| Crystal | System | Theory | Remark | Result |
|---|---|---|---|---|
| gaseous RhCl(PF3) | name: chloro(trifluorophosphine)rhodium | G0W0@ωB97X-D3(BJ)//ωB97X-D3(BJ) | not checked against measurements; a ground state's spin is unsure | ionization energy of occupied level 19, counted from the highest, degenerate levels grouped 23.4 eV; ionization energy of occupied level 20, counted from the highest, degenerate levels grouped 39.2 eV; ionization energy of occupied level 21, counted from the highest, degenerate levels grouped 40.7 eV |
| gaseous SiMe2(NEtMe) | name: (ethylmethylamido)dimethylsilicon | G0W0@ωB97X-D3(BJ)//ωB97X-D3(BJ) | not checked against measurements | ionization energy of occupied level 19, counted from the highest, degenerate levels grouped 22.6 eV; ionization energy of occupied level 20, counted from the highest, degenerate levels grouped 24.0 eV; ionization energy of occupied level 21, counted from the highest, degenerate levels grouped 27.7 eV |
| gaseous V(SiMe3)Cl3 | name: trichloro(trimethylsilyl)vanadium | G0W0@ωB97X-D3(BJ)//ωB97X-D3(BJ) | not checked against measurements | ionization energy of occupied level 19, counted from the highest, degenerate levels grouped 24.4 eV; ionization energy of occupied level 20, counted from the highest, degenerate levels grouped 24.9 eV |
| gaseous NbCl4(OSiMe3) | name: tetrachloro(trimethylsiloxo)niobium | G0W0@ωB97X-D3(BJ)//ωB97X-D3(BJ) | not checked against measurements | ionization energy of occupied level 19, counted from the highest, degenerate levels grouped 24.4 eV; ionization energy of occupied level 20, counted from the highest, degenerate levels grouped 25.0 eV; ionization energy of occupied level 21, counted from the highest, degenerate levels grouped 30.4 eV |
| gaseous TaCl4(Me-amd) | name: tetrachloro(N,N'-dimethylacetamidinato)tantalum | G0W0@ωB97X-D3(BJ)//ωB97X-D3(BJ) | not checked against measurements | ionization energy of occupied level 19, counted from the highest, degenerate levels grouped 22.1 eV; ionization energy of occupied level 20, counted from the highest, degenerate levels grouped 24.0 eV; ionization energy of occupied level 21, counted from the highest, degenerate levels grouped 24.0 eV; ionization energy of occupied level 22, counted from the highest, degenerate levels grouped 24.6 eV; ionization energy of occupied level 23, counted from the highest, degenerate levels grouped 24.7 eV; ionization energy of occupied level 24, counted from the highest, degenerate levels grouped 27.6 eV |
| gaseous Fe(dmbd) | name: (2,3-dimethylbutadiene)iron | G0W0@ωB97X-D3(BJ)//ωB97X-D3(BJ) | not checked against measurements | ionization energy of occupied level 19, counted from the highest, degenerate levels grouped 13.8 eV; ionization energy of occupied level 20, counted from the highest, degenerate levels grouped 13.9 eV; ionization energy of occupied level 21, counted from the highest, degenerate levels grouped 14.0 eV; ionization energy of occupied level 22, counted from the highest, degenerate levels grouped 14.8 eV; ionization energy of occupied level 23, counted from the highest, degenerate levels grouped 15.1 eV; ionization energy of occupied level 24, counted from the highest, degenerate levels grouped 15.1 eV |
| gaseous WO2(NMe2) | name: (dimethylamido)dioxotungsten | G0W0@ωB97X-D3(BJ)//ωB97X-D3(BJ) | not checked against measurements | ionization energy of occupied level 19, counted from the highest, degenerate levels grouped 28.7 eV |
| gaseous Co(SiCl3)(CO)3 | name: tricarbonyl(trichlorosilyl)cobalt | G0W0@ωB97X-D3(BJ)//ωB97X-D3(BJ) | not checked against measurements | ionization energy of occupied level 19, counted from the highest, degenerate levels grouped 19.8 eV; ionization energy of occupied level 20, counted from the highest, degenerate levels grouped 25.5 eV; ionization energy of occupied level 21, counted from the highest, degenerate levels grouped 26.4 eV; ionization energy of occupied level 22, counted from the highest, degenerate levels grouped 35.0 eV; ionization energy of occupied level 23, counted from the highest, degenerate levels grouped 35.7 eV |
| gaseous n-C3F7OCF=CF2 | name: perfluoro(propyl vinyl ether) | G0W0@ωB97X-D3(BJ)//ωB97X-D3(BJ) | not checked against measurements | ionization energy of occupied level 19, counted from the highest, degenerate levels grouped 24.8 eV; ionization energy of occupied level 20, counted from the highest, degenerate levels grouped 26.3 eV; ionization energy of occupied level 21, counted from the highest, degenerate levels grouped 27.3 eV; ionization energy of occupied level 22, counted from the highest, degenerate levels grouped 35.0 eV; ionization energy of occupied level 23, counted from the highest, degenerate levels grouped 39.3 eV; ionization energy of occupied level 25, counted from the highest, degenerate levels grouped 40.9 eV |
| gaseous GeCl(NMe2)2 | name: chlorobis(dimethylamido)germanium | G0W0@ωB97X-D3(BJ)//ωB97X-D3(BJ) | not checked against measurements | ionization energy of occupied level 19, counted from the highest, degenerate levels grouped 20.2 eV; ionization energy of occupied level 20, counted from the highest, degenerate levels grouped 20.8 eV; ionization energy of occupied level 21, counted from the highest, degenerate levels grouped 23.0 eV; ionization energy of occupied level 22, counted from the highest, degenerate levels grouped 24.2 eV; ionization energy of occupied level 23, counted from the highest, degenerate levels grouped 27.6 eV; ionization energy of occupied level 24, counted from the highest, degenerate levels grouped 28.1 eV |